Simulation summary

With B1WC, we obtain for BaPtF (R-3m) a calculated Eg (direct) of 1.937 eV. With HSE, we obtain for InGa2P3 (I-4m2) (biaxially strained by +1.2% in the (001) plane) a calculated Eg (direct) of 1.976 eV, an energy difference ΔE with respect to the unstrained lattice of 2.414 meV per atom and a mean in-plane stress σ∥ (positive = tensile) of 1.474 GPa. Calculations on chalcopyrite ZnSnAs2 (uniaxially strained by -2.4% along [001], zero transverse strain) with HSE yield a calculated Eg (direct) of 0.717 eV, an energy difference ΔE with respect to the unstrained lattice of 4.360 meV per atom and a tension-positive uniaxial stress of -2.322 GPa. When unstrained ZnSnAs2 (chalcopyrite, I-42d) is measured, the band gap is 0.73 eV (300 K). Calculations on LuHfSbO6 (P312) (with the lattice vectors of LaHfSbO6) with DD-r2SCANH+SOC yield a calculated Eg (direct) of 5.904 eV. Calculations on LiZnP (F-43m) (-1% biaxial strain in the (111) plane) with DD-RSH-CAM yield a calculated Eg (direct) of 2.701 eV. Calculations on InMoO4F (C2/m) (external pressure of 3 GPa) with DD-RSH-CAM yield a calculated Eg (direct) of 7.421 eV. Calculations on CdZnTe2 (P3m1) with vdW-DF-C09 yield a calculated Eg (direct) of 0.772 eV. Calculations on LaAs2 (P21/c) with r²SCAN yield a calculated Eg (direct) of 0.890 eV. Calculations on Mg3HgS4 (Cmmm) with HISS yield a calculated Eg (direct) of 1.589 eV. With WC, we obtain for Al2BAs3 (P3m1) (at 4.5 GPa) a calculated Eg (direct) of 0.502 eV. With r2SCAN0, we obtain for Zn2Si2P3Sb (C2) (with the lattice vectors of Cd2Si2P3Sb) a calculated Eg (direct) of 2.202 eV. Calculations on InGaB2N4 (Amm2) (+1.2% uniaxial deformation along [010]) with HSE yield a calculated Eg (direct) of 3.165 eV. With HSE, we obtain for SnGe3Se3Te (Pm) (-1.6% biaxial strain in the (001) plane) a calculated Eg (direct) of 0.995 eV. Calculations on Cs3RbAg2Bi2 (Pm) with HSE yield a calculated Eg (direct) of 1.229 eV. With HSE06+D3, we obtain for γ-InSe (-3% uniaxial deformation along [1-100]) a calculated Eg (direct) of 1.417 eV, an energy difference ΔE with respect to the unstrained lattice of 5.283 meV per atom and a tension-positive uniaxial stress of -1.847 GPa. Measurements on unstrained InSe (rhombohedral, R3m) find a smallest direct gap of 1.35 eV. With GGA-PBEsol, we obtain for K2ThSb2 (P-3m1) a calculated Eg (direct) of 0.994 eV. Calculations on Cd3Se2Te (Imm2) with HSE yield a calculated Eg (direct) of 1.297 eV. With GGA-PBEsol, we obtain for AgScGeS4 (I-4) (on the lattice of AgAlGeS4) a calculated Eg (direct) of 1.744 eV. With HSE, we obtain for SrCO3 (R3m) (+1.5% uniaxial strain along [0001]) a calculated Eg (direct) of 6.402 eV, an energy difference ΔE with respect to the unstrained lattice of 0.225 meV per atom and a tension-positive uniaxial stress of 0.683 GPa. With HSE, we obtain for In2TiF6 (C2/m) (under +1.5% shear between [001] and [010]) a calculated Eg (direct) of 2.429 eV. With HSE, we obtain for NiO2F2 (P-1) (-2.4% uniaxial strain along [010]) a calculated Eg (direct) of 2.256 eV. Calculations on CaMg2Te3 (Immm) with HSE yield a calculated Eg (direct) of 2.384 eV. With DD-r2SCANH, we obtain for AlB2N2P (I-4m2) a calculated Eg (direct) of 2.478 eV. Calculations on CdZn3Si2O8 (R-3m) with BLYP yield a calculated Eg (direct) of 2.289 eV. Calculations on Bi4Te4SeS (P2/m) with HSE06+D3(BJ) yield a calculated Eg (direct) of 0.440 eV. Calculations on Hg5SSeTe3 (R3m) (+2% uniaxial strain along [0001]) with r2SCAN+SOC (remark: doubtful: the gap is so narrow that the bands may be crossed or inverted) yield a calculated Eg (direct) of 0.054 eV. Calculations on Rb2HfCl2I4 (C2/m) with mBEEF yield a calculated Eg (direct) of 2.837 eV. Calculations on ZnCd3Te3Se (R3m) with HSE yield a calculated Eg (direct) of 1.504 eV. Calculations on K2HgSnSe4 (I-42m) (biaxially strained by +3% in the (001) plane) with r2SCANh yield a calculated Eg (direct) of 2.579 eV, an energy difference ΔE with respect to the unstrained lattice of 7.127 meV per atom and a mean in-plane stress σ∥ (positive = tensile) of 1.278 GPa. Calculations on K3Cd2Cl7 (I4/mmm) with LC-ωPBE yield a calculated Eg (direct) of 9.982 eV. With HSE, we obtain for YIn2GaN4 (P3m1) a calculated Eg (direct) of 1.664 eV. With r²SCAN, we obtain for Sc2S2Te (Immm) (under biaxial strain of +4.5% in the (100) plane, other dimensions fixed) a calculated Eg (direct) of 1.548 eV.